Simulation summary

Crystal	Symmetry	System	Method	Remark	Result	observed
Ba2 Ca1 Nb2 O9 Sr1	P-3m1	-	DFT (PBEsol)	-	average high-frequency dielectric constant 4.528; n∞ (orientational average) 2.128; extraordinary minus ordinary refractive index -0.114	-
Ge-III	-	-	DFT (PBEsol)	doubtful	average high-frequency dielectric constant 37.24; n∞ (orientational average) 6.103	Ge (Fd-3m): refractive index 4.0032 (infrared material); Ge (cubic, Fd-3m): electronic permittivity 16
LiCuInAlTe4	I-4	+3% uniaxial strain along [110]	DFT (PBEsol)	doubtful	average high-frequency dielectric constant 9.095; n∞ (orientational average) 3.016	-
Mg2Zn4S5Te	P3	-	DFT (PBEsol)	-	average high-frequency dielectric constant 5.824; n∞ (orientational average) 2.413; extraordinary minus ordinary refractive index -0.008	-
wurtzite GaP	P63mc	+1.5% biaxial strain in the (11-20) plane	r²SCAN+D3(BJ)-ATM	-	average high-frequency dielectric constant 9.328; n∞ (orientational average) 3.054	unstrained GaP (F-43m): refractive index 3.3 (at 1-2 THz); unstrained GaP (zincblende, F-43m): electronic permittivity 9.11 (300 K, derived from refractive index data)
Cd1 Se1 Te3 Zn3	Pmm2	-	DFT (PBEsol)	doubtful	average high-frequency dielectric constant 8.966; n∞ (orientational average) 2.994	-
cubic YOH	F-43m	-	r2SCAN meta-GGA	-	average high-frequency dielectric constant 4.388; n∞ (orientational average) 2.095; extraordinary minus ordinary refractive index 0.000	-
Zn4SeTe3	I-42m	-	HLE16	-	average high-frequency dielectric constant 6.095; n∞ (orientational average) 2.469	-
Ca6 Hf1 Se8	Fm-3m	-	AK13	-	average high-frequency dielectric constant 4.657; n∞ (orientational average) 2.158; extraordinary minus ordinary refractive index 0.000	-
Ba3 La4 O9	R3	-	r2SCAN meta-GGA	-	average high-frequency dielectric constant 3.965; n∞ (orientational average) 1.991; extraordinary minus ordinary refractive index -0.014	-
B2 Mg1 Se4	I4/m	-	DFT (PBEsol)	-	average high-frequency dielectric constant 6.984; n∞ (orientational average) 2.643	-
SnGe4O9	C2	-	AK13	-	average high-frequency dielectric constant 3.474; n∞ (orientational average) 1.864	-
Ga1 Mg2 N4 Sb1	Pmn21	-	r2SCAN meta-GGA	-	average high-frequency dielectric constant 5.144; n∞ (orientational average) 2.268	-
wurtzite BP	-	-	r²SCAN+D3(BJ)	-	average high-frequency dielectric constant 8.674; n∞ (orientational average) 2.945	BP (F-43m): refractive index 3 (at 632.8 nm, 298 K, Brewster angle); BP (zinc-blende, F-43m): electronic permittivity 8.2
CsLaSe2O8	P-3m1	-	DFT (PBEsol)	-	average high-frequency dielectric constant 2.643; n∞ (orientational average) 1.626; extraordinary minus ordinary refractive index -0.032	-
LuAu2GaS4	I-4	-	r2SCAN meta-GGA	doubtful	average high-frequency dielectric constant 7.388; n∞ (orientational average) 2.718	-